DFT results

Ca$_{3}$SbBr$_{3}$ (space group #221), Br$_{\mathrm{Sb}}^{0}$ center, supercell size: 28 atoms, reference: pure elements by r2SCAN+D4 → defect formation energy 1.16 eV
Nb5Se4 (space group I4/m), (110) surface, 7.0 Å film by BLYP → work function Φ 3.26 eV